{"formula": "hexagonal lanthanum sesquioxide", "sg": "P-3m1", "case": "bromine at an interstitial site, lowest-energy state along the hop path", "xc": "HSE", "remark": "not checked against measurements", "lowest eigenvalue of the elastic dipole tensor in charge state +1, with the Fermi level at the VBM (positive for lattice expansion) [eV]": 22.9, "middle eigenvalue of the elastic dipole tensor, charge state +1, E_F at the valence band maximum (positive for lattice expansion) [eV]": 25.9, "P_1 in the +1 charge state for E_F = E_v (elastic dipole principal values ordered P_1 ≥ P_2 ≥ P_3, positive for dilatation of the crystal) [eV]": 31.4}